| crystal | case | method | remark | result |
|---|---|---|---|---|
| a-Si3N4 surface bearing 4.3 NH2 groups and 4.3 NH groups per nm² | reaction N-[C4H8O]* + Hf(OtBu)4 → N-Hf(OtBu)3* + [C4H8O]OtBu* (Hf(OtBu)4 = tetrakis(tert-butoxo)hafnium) at a full inhibitor layer of butanal (bound by butanal → C4H8O*; 0.9 per nm²), 1.16 nm² supercell, gas pressure 10 Pa | transition-state theory on rev-vdW-DF2//r²SCAN+rVV10 | not checked against measurements; a higher saddle may lie on the way; an unconfirmed saddle; crowded by its periodic images; its edge-sharing tetrahedra may be unusually reactive; one patch of a glass that a learned potential made; the slab has a lower form; with estimated vibrations | log10 of the rate constant of the reaction from the adsorbed state in s⁻¹ (250 °C) -15.3 |
| Mo(110) (clean surface) | reaction Ru(dmpd)2 → C14H21Ru* + H* (by C-H scission; Ru(dmpd)2 = bis(2,4-dimethylpentadienyl)ruthenium), lateral cell area: 1.12 nm² | rev-vdW-DF2//r²SCAN+rVV10 | not checked against measurements | reaction energy (from the separated reactants to the adsorbed products, with the surface annealed) -5.50 eV |
| the reaction Al(C2H5)2(dmap)* → Al(C2H5)(dmap)* + C2H5* on Al-terminated θ-CuAl2(001) | dmap: 1-dimethylamino-2-propoxide | rev-vdW-DF2 | the barrier may be far too high, as the path may not begin at the reactant's lowest pose | Al-C distance in the transition state (breaking bond) 2.27 Å; magnitude of the transition state's imaginary frequency (rigid slab) 436 cm-1; net Bader charge on the adsorbate in the transition state -0.49 e; zero-point correction to the forward barrier -0.04 eV |
| the gas-phase ion-pair formation e⁻ + MoCl2(NCMe)2 → MoCl2(NCMe)⁻ + MeCN⁺ + e⁻ | NCMe: acetonitrile | B2GP-PLYP-D3(BJ)//ωB97X-D3(BJ) | not checked against measurements; a ground state's spin is unsure | thermochemical threshold energy at 0 K 11.08 eV |
| bare (110) face of NiAl | reaction HfCl4 → HfCl3* + Cl* at a full inhibitor layer of aniline (bound by aniline → C6H6N* + ½ H2; 4.3 per nm²), less one molecule per cell,, lateral cell area: 0.92 nm² | optB88-vdW//r²SCAN+rVV10 | not checked against measurements; the top may be a constrained point on the way into the layer | transition-state energy (relative to the separated reactants) -0.06 eV; shift of the transition-state energy by the inhibitor (inhibited less uninhibited surface, each at its best site) 0.93 eV |
| isolated neutral Na–Mg atom pair | ΔE = E_pair − ΣE_atom, lowest electronic state identified | scalar-relativistic LDA | not checked against measurements | interaction energy (0.8 Å apart) 92.62 eV; interaction energy (0.9 Å apart) 56.31 eV; interaction energy (1 Å apart) 35.24 eV; interaction energy (1.1 Å apart) 22.92 eV; interaction energy (1.2 Å apart) 15.59 eV; interaction energy (1.3 Å apart) 11.10 eV |
| bare C54-TiSi2(001) | reaction Ru(tmm)(CO)3 → Ru(tmm)(CO)2* + CO* (Ru(tmm)(CO)3 = tricarbonyl(trimethylenemethane)ruthenium) at a full inhibitor layer of pyridine (bound by pyridine → C5H4N* + H*; 3.8 per nm²), 1.57 nm² cell, gas at 10 Pa | transition-state theory on rev-vdW-DF2//r²SCAN+rVV10 | not checked against measurements; from a constrained structure, not a true saddle; the slab has a lower form; the top may be a constrained point on the way into the layer; with estimated vibrations | log10 of the net rate per site in s⁻¹, ignoring competing reactions (150 °C) -25.9; log10 of the net rate per site in s⁻¹, ignoring competing reactions (250 °C) -21.4; log10 of the net rate per site in s⁻¹, ignoring competing reactions (350 °C) -18.3 |
| MeCp adlayer on the Ru(0001) surface | simulation cell of 1.02 nm² in the surface plane | rev-vdW-DF2 | not checked against measurements | mean formation energy per adsorbate (1.0 per nm², against CH4(g) and H2(g)) 4.00 eV; mean formation energy per adsorbate (2.0 per nm², against CH4(g) and H2(g)) 4.13 eV; mean formation energy per adsorbate (2.9 per nm², against CH4(g) and H2(g)) 4.40 eV; mean formation energy per adsorbate (3.9 per nm², against CH4(g) and H2(g)) 5.10 eV |
| an extra La atom in amorphous silicon oxycarbide with 9% C and no H | Fermi level at mid-gap | r²SCAN+rVV10 on r²SCAN geometries | not checked against measurements; the glass is a bond-switching model | most stable charge state 1 e |
| Co(0001) (clean surface) | bis(ethylcyclopentadienyl)ruthenium adsorbed on a full inhibitor layer of (dimethylamino)trimethylsilane (bound by SiMe3(NMe2) → SiC5H14N* + ½ H2; 2.0 per nm²), 1.47 nm² supercell, gas pressure 10 Pa | transition-state theory on rev-vdW-DF2//r²SCAN+rVV10 | not checked against measurements; with estimated vibrations | log10 of the equilibrium fractional coverage by the intact molecule, ignoring reactions (250 °C) -7.6 |
| electron-induced heterolytic cleavage VO2F → VOF⁺ + O⁻ in the gas phase | - | ωB97M-V//ωB97X-D3(BJ) | not checked against measurements; unsure, as CCSD(T) disagrees | thermochemical threshold energy at 0 K 12.50 eV |
| OH-terminated amorphous Al2O3 (7.2 OH nm⁻²) | reaction O-H* + Hf(NMe2)4 → O-Hf(NMe2)3* + HNMe2 (Hf(NMe2)4 = tetrakis(dimethylamido)hafnium) at a full inhibitor layer of ethanol (bound by EtOH + OH* → C2H5O* + H2O; 5.4 per nm²), 1.11 nm² supercell, gas pressure 10 Pa | transition-state theory on HSE06-D3(BJ)//r²SCAN+rVV10 | not checked against measurements; a surface atom is drawn up, over an unknown barrier; from a constrained structure, not a true saddle; one patch of a glass that a learned potential made; the slab has a lower form; the top may be a constrained point on the way into the layer; with estimated vibrations | log10 of the rate constant of the reaction from the adsorbed state in s⁻¹ (250 °C) -5.0 |